Computed values

crystal & space group & method & calculated least direct gap [eV] \\
\hline
BiB3O6 & P-1 & DFT (r2SCAN) & 5.24 \\